At the AM05 level, ordered Ni5Sn0.5Si0.5 (#12) shows a computed VBM–CBM gap of 0.00 eV. At the evGW@r2SCAN level, RbGaAsH (#156) (using the RbAlAsH cell parameters) shows a computed VBM–CBM gap of 2.24 eV. At the DFT-LDA level, ScTlGeF6 (P312) shows a computed VBM–CBM gap of 4.04 eV. According to SCAN, RbScO2 (#194) has a computed VBM–CBM gap of 4.00 eV. According to RS-DDH, RbIrSe2 (#166) (using the KIrSe2 cell parameters) has a computed VBM–CBM gap of 1.71 eV. According to HSE, ZrSc3Mo6Cr2 (#160) has a computed VBM–CBM gap of 0.00 eV. According to r2SCANh, Mg2Cd4SeTe5 (#156) has a computed VBM–CBM gap of 1.60 eV. According to HSE, lithium hydride (#160) has a computed VBM–CBM gap of 4.29 eV.